Calculated properties

crystal  system  functional  nearest-neighbor La-S distance (charge state -2) [Å]  Δr(La) from the lattice site, q = -2 [Å]  nearest-neighbor La-S distance (charge state -3) [Å]  Δr(La) from the lattice site, q = -3 [Å]
3R-molybdenum disulfide  La replacing Mo (LaMo)  r2SCAN+rVV10  2.68  0.03  2.68  0.05